Calculated properties

| crystal | space group | method | result |
|---|---|---|---|
| Pt3Au2In8 | Cmmm | r²SCAN | plasma energy ħω_p 5.65 eV; RMS Fermi velocity 8.98 ×10⁵ m/s; λ × ρ0 14.7 ×10⁻¹⁶ Ω m²; smallest intraband plasma frequency 5.26 eV; maximum plasma frequency 6.25 eV; electrical resistivity times electron mean free path (ρ·λ) for transport along the best axis 12.4 ×10⁻¹⁶ Ω m² |
| Sr3LaFe2O8 | Amm2 | r2SCAN+U | bulk modulus B 135 GPa |
| TiTa5Ru6 | Immm | r²SCAN | unscreened Drude plasma frequency ħω_p 3.91 eV; lowest bare plasma energy over all polarisations 3.50 eV; lowest bulk plasmon energy 11.38 eV; solar absorptance at zero transmittance 41 %; luminous transmittance of a 10 nm thick film 16 %; bandwidth of hyperbolic dispersion 0.00 eV |
| AgInZrBr6 | P-31c | r2SCAN+rVV10 | Br NQCC (absolute value) 91.3 MHz; position of the highest-frequency peak in the bromine NQR spectrum 51.2 MHz |
| CsSiB3O7 | Pna2_1 | r²SCAN | mean Bader charge on cesium atoms 0.92 e; mean Bader charge on silicon atoms 3.34 e; mean Bader charge on boron atoms 2.44 e; mean Bader charge on oxygen atoms -1.65 e |
| KPu(SO4)2 | P-1 | r2SCAN+U | width of the fully spin-polarized energy window below the VBM 2.02 eV; width of the fully spin-polarized energy window above the CBM 1.65 eV |
| RaMn(CO3)F2 | P63/m | r2SCAN+U | average Bader volume of Ra 26.2 Å3; average Bader volume of Mn 10.2 Å3; average Bader volume of C 2.9 Å3; average Bader volume of O 13.3 Å3; average Bader volume of F 14.6 Å3 |
| W2Ni21B6 | Fm-3m | r²SCAN | intensity reflection coefficient at 450 nm 53 %; intensity reflection coefficient at 550 nm 56 %; intensity reflection coefficient at 633 nm 60 %; intensity reflection coefficient at 650 nm 60 % |
| LaAu | Cmcm | r²SCAN | average Bader volume of La 23.7 Å3; average Bader volume of Au 31.8 Å3 |
| Rb2MnTiS4 | Fddd | r2SCAN+rVV10 | principal EFG component Vzz at the Rb site 3.26 ×10²¹ V/m²; EFG asymmetry parameter η at the Rb site 0.44; Rb NQCC (absolute value) 10.5 MHz; position of the highest-frequency peak in the rubidium NQR spectrum 5.42 MHz; principal EFG component Vzz at the Mn site -3.91 ×10²¹ V/m²; EFG asymmetry parameter η at the Mn site 0.35 |
| Pd7SnBi2P2 | I4/mmm | r²SCAN | Im ε_inter at ħω = 0.5 eV 60; Im ε_inter at ħω = 0.75 eV 39; Im ε_inter at ħω = 1 eV 37; Im ε_inter at ħω = 1.25 eV 50; Im ε_inter at ħω = 1.5 eV 39; Im ε_inter at ħω = 2 eV 24 |
| Ba7PtAu3 | Cm | r²SCAN | orbital-resolved DOS at EF for Ba 5d (eV⁻¹ per Ba atom) 0.84; orbital-resolved DOS at EF for Pt 5d (eV⁻¹ per Pt atom) 0.081; orbital-resolved DOS at EF for Au 5d (eV⁻¹ per Au atom) 0.033 |